fifth transition state in the aqueous cleavage of the Si-N bond of Si(NH2)3-NHSi(OH)3 (a cluster model of silicon nitride) by acid hydrolysis with H3O⁺, 3 further explicit waters, etchant at 1 mol/L, associative path; at this point: H transfer by B3LYP-D4/C-PCM => distance between the central Si and the leaving N 1.957 Å, imaginary frequency (absolute value) 943 cm⁻¹
second intermediate in the aqueous cleavage of the Si-N bond of Si(NH2)3-NHBH2 (a cluster model of SiBN) by acid hydrolysis with H3O⁺, 3 further explicit waters, etchant at 1 mol/L, associative path; at this point: adduct by B3LYP-D4/C-PCM => distance between the central Si and the leaving N 1.763 Å, d(Si–O) of the new bond 1.651 Å, angle between the newly bound group and the leaving group at the reaction center 116 deg
third transition state in the aqueous cleavage of the Si-N bond of Si(NHSiH3)3-NH2 (a cluster model of silicon nitride) by OH⁻ with N(CH3)4⁺, 3 further explicit waters, etchant at 1 mol/L, its parts already together, associative path; at this point: Si-N breaks by B3LYP-D4/C-PCM => distance between the central Si and the leaving N 2.435 Å, imaginary frequency (absolute value) 101 cm⁻¹
fourth transition state in the aqueous cleavage of the Si-N bond of Si(OSiH3)2(NH2)-NHSiH3 (a cluster model of silicon oxynitride) by water (helped by H3PO4), 3 further explicit waters, etchant at 1 mol/L, associative path; at this point: 2 H transfers by B3LYP-D4/C-PCM => distance between the central Si and the leaving N 1.969 Å, imaginary frequency (absolute value) 153 cm⁻¹
third transition state in the aqueous cleavage of the Si-N bond of Si(NH2)3-N(SiH3)2 (a cluster model of silicon nitride) by HF with acetic acid, 3 further explicit waters, etchant at 1 mol/L, its parts already together, associative path; at this point: Si-O forms by B3LYP-D4/C-PCM => distance between the central Si and the leaving N 1.759 Å, imaginary frequency (absolute value) 86 cm⁻¹, incipient Si–O bond length 2.633 Å, bond angle between the attacking and departing groups 170 deg